Task: estimate the PBEsol ΔSCF on r2SCAN+rVV10 geometries result for a surface Zr atom (bonded to 6 O, and to N of the adsorbate; 1.3 Å below the adsorbate-free surface's top heavy atom) beside the adsorbed product of the step O-H* + O-Hf(NMe2)3* → (O)2Hf(NMe2)2* + HNMe2 (earlier: Hf(NMe2)4 binds at O-H and loses NMe2 as HNMe2) on (-111)-oriented monoclinic ZrO2 after surface hydroxylation (4.5 × 10¹⁴ OH/cm² in bridging sites) (adsorption density 0.75 nm⁻²) (remark: its lab check passed, but had no case like this; its calibration, in a metal, may not carry over; the product may have lower forms; less sure for a transition metal in a compound).
Answer: Zr 3d5/2 core ionization energy (relative to the vacuum level of the surface with no adsorbate, calibrated using one experimental peak) 185.67 eV

Q: What does RPBE ΔSCF on r2SCAN+rVV10 geometries give for a Zr atom (bonded to 4 Cl, and to 3 N of the surface) of intact adsorbed ZrCl4 on TiN(111) slab capped by a complete layer of NH in place of the next N plane (adsorption density 1.08 nm⁻²) (remark: its lab check passed, but had no case like this; an idealized termination; its calibration, in a metal, may not carry over; less sure for a transition metal in a compound)?
A: The Zr 3d5/2 BE (vs. EF, one-point calibration to experiment) is 181.24 eV.

Task: estimate the HSE06 ΔSCF on r2SCAN+rVV10 geometries result for a Zr atom (in C6H17N3Zr; bonded to 3 N, and to 2 O of the surface) of the adsorbed product of the step O-Zr(NMe2)3* + H → O-Zr(NMe2)2(NMeCH2)* + H2 (earlier: Zr(NMe2)4 binds at O-H and loses NMe2 as HNMe2) on α-cristobalite SiO2(101) with 4.9 single silanols per nm² (coverage 0.61 per nm²) (remark: its lab check passed, but had no case like this; its calibration, in a metal, may not carry over; the product may have lower forms; less sure for a transition metal in a compound).
Answer: Zr 3d5/2 core ionization energy (relative to the vacuum level of the surface with no adsorbate, calibrated using one experimental peak) 185.54 eV